Computed values

## AlNbO3 (P-6m2)
DFT-r2SCAN results
formation energy: -2.95 eV per atom

## HfTiVO6 (P4_2nm)
r2SCAN+U results
density: 6.31 g/cm³
energy above competing phases: 55 meV/atom

## Zr6TiN6H2 (R-3m)
isotropic Eliashberg theory in r2SCAN results
superconducting temperature by isotropic Eliashberg theory: 0.0 K

## lead(II) titanate (PbTiO3) (R3m), (11-20) surface plane
DFT-r2SCAN results
surface energy: 0.94 J/m²

## TiWMoO8 (P2_1)
DD-r2SCANH with spin-orbit coupling results
calculated band gap: 3.22 eV

## GaAl2N3 (P6_3mc)
DFT-HSE06 results
formation energy: -1.19 eV per atom

## MgNiO2 (R-3m)
r2SCAN+U+rVV10 results
largest atomic moment: 1.69 μB
magnetisation: 0.00 T
lead of parallel spins over the best other order: -3 meV per magnetic atom

## Y2Cu2O5 (Pna2_1)
r2SCAN+U results
bulk modulus: 130 GPa